[r²SCAN+rVV10] CuGaSe2(101)/ZnGeAs2(101) heterojunction, fit 2 (remark: this method missed its lab check): valence band offset ΔE_v (positive if lower in ZnGeAs2) = -0.41 eV, conduction band offset ΔE_c (positive if lower in ZnGeAs2) = -0.43 eV